Simulation summary

- TaMoGe2Si2 (space group C2/m), (100) surface, 4.1 Å film: DFT (PBE) (remark: doubtful: it includes the strain energy of another functional's geometry) specific surface energy 1.58 J/m²
- Ba4TeSe3 (space group Pm-3m): DFT (PBEsol) density 5.102 g/cc, average nearest-neighbour interatomic distance 3.338 Å, lattice constant a 6.675 Å, mean interatomic distance between tellurium and its 6 nearest neighbouring atoms 3.338 Å, mean interatomic distance between selenium and its 6 nearest neighbouring atoms 3.338 Å